Calculated properties

Compound & Case & Theory & Remark & Result \\
\hline
H/Si(111) at a coverage of one H on every top-layer Si atom & etch step (*Si)Ge(OH)3 + HCl(g) → *SiH + GeCl(OH)3(g) (HCl breaking the last Ge-Si back bond), 1.15 nm² surface cell & HSE06-D3(BJ)//r²SCAN+rVV10 & its k-points omit Γ, so the gap may be too wide & theoretical Eg of the thin slab before reaction, surface states included 1.85 eV; position of the slab's highest filled level prior to reaction, with the vacuum level set to zero -5.44 eV; slab LUMO energy vs. vacuum before the reaction step -3.59 eV; theoretical gap between the highest occupied and lowest unoccupied levels of the thin slab at the TS, including surface states 1.86 eV; theoretical thin-slab band gap including surface states after the reaction step and removal of any gaseous product 1.85 eV; highest occupied eigenvalue of the reacted slab, referenced to the vacuum level, with no gas-phase products present -5.27 eV \\
bare β-Si3N4(10-10) & etch step Cl2(g) → Cl (on 1 N) + Cl (on 1 Si), with the surface's N-Si parted (Cl2 breaking its Cl-Cl bond), 1.32 nm² cell & r²SCAN+rVV10 & - & theoretical Eg of the thin slab before reaction, surface states included 1.86 eV; theoretical electronic band gap of the product-adsorbed thin slab, with surface states included 2.04 eV \\
α-cristobalite SiO2(101) with 4.9 Si-H per nm² & etch step (*O)3SiH + HF(g) + NH3(g) → (*O)3SiF + H2(g) + NH3(g) (HF replacing H, with NH3 as the proton's relay), 1.63 nm² surface cell & r²SCAN+rVV10 & - & theoretical Eg of the thin slab before reaction, surface states included 7.39 eV; theoretical thin-slab band gap including surface states after the reaction step and removal of any gaseous product 7.35 eV \\
slab of AlN(10-10) with one NH2 adsorbed at each top-layer Al site and one H at each top-layer N site & etch step *Al + *NH2 + HF(g) → *Al-F + NH3(g) (HF turning NH2 into NH3), 0.93 nm² surface cell & HSE06-D3(BJ)//r²SCAN+rVV10 & - & theoretical Eg of the thin slab before reaction, surface states included 4.92 eV; position of the slab's highest filled level prior to reaction, with the vacuum level set to zero -5.92 eV; slab LUMO energy vs. vacuum before the reaction step -1.00 eV; theoretical thin-slab band gap including surface states after the reaction step and removal of any gaseous product 4.92 eV; highest occupied eigenvalue of the reacted slab, referenced to the vacuum level, with no gas-phase products present -6.24 eV; vacuum-aligned lowest unoccupied level of the product slab, free of gaseous products -1.32 eV \\
hydrogen-terminated Si(001)-2×1 surface & reaction SnCl2(g) + H* → SnHCl2* (insertion in a surface bond) at a surface Ge atom next to Si, 2.36 nm² supercell & HSE06-D3(BJ)//r²SCAN+rVV10 & its k-points omit Γ, so the gap may be too wide & theoretical thin-slab Eg including surface states prior to reaction 2.41 eV; ε_HOMO of the starting slab relative to the vacuum level -5.62 eV; energy of the slab's lowest unoccupied state relative to the vacuum level before reaction -3.20 eV; theoretical gap between the highest occupied and lowest unoccupied levels of the thin slab at the transition state (surface states included) 1.69 eV; theoretical final-state thin-slab band gap (products adsorbed, surface states included) 2.41 eV \\
OH-covered 4H-SiC(0001) (one OH on each outermost Si) & etch step (*C)3Si(OH) + HCl(g) → (*C)2SiCl(OH) + *CH (HCl breaking the Si-C back bond), 0.98 nm² surface cell & HSE06-D3(BJ)//r²SCAN+rVV10 & on the hexagonally stacked one of this polytype's two terraces & theoretical Eg of the thin slab before reaction, surface states included 3.38 eV; position of the slab's highest filled level prior to reaction, with the vacuum level set to zero -6.29 eV; slab LUMO energy vs. vacuum before the reaction step -2.91 eV; theoretical electronic band gap of the product-adsorbed thin slab, with surface states included 3.33 eV \\
fluorinated (111) facet of bixbyite-phase In2O3 with 3.4 bridge-bonded F per nm² & etch step *InF + *O + HF(g) + H2O(g) → *InF-F + *O-H + H2O(g) (HF splitting its H-F bond over InF and O, with H2O as the proton's relay), at a site with one In that starts bonded to O at 2.15, O at 2.16, O at 2.20, O at 2.25, O at 2.27 and F at 2.28 Å, 1.78 nm² cell & r²SCAN+rVV10 & - & theoretical Eg of the thin slab before reaction, surface states included 1.73 eV \\
Ge(111), with one H on each top Ge atom & etch step (*Ge)3GeH + H2O(g) + NH3(g) → (*Ge)3Ge(OH) + H2(g) + NH3(g) (H2O replacing H, with NH3 as the proton's relay), 1.25 nm² cell & HSE06-D3(BJ)//r²SCAN+rVV10 & its k-points omit Γ, so the gap may be too wide & theoretical Eg of the thin slab before reaction, surface states included 1.82 eV; position of the slab's highest filled level prior to reaction, with the vacuum level set to zero -4.87 eV; slab LUMO energy vs. vacuum before the reaction step -3.05 eV; theoretical gap between the highest occupied and lowest unoccupied levels of the thin slab at the TS, including surface states 1.82 eV; theoretical thin-slab band gap including surface states after the reaction step and removal of any gaseous product 1.82 eV; highest occupied eigenvalue of the reacted slab, referenced to the vacuum level, with no gas-phase products present -4.93 eV \\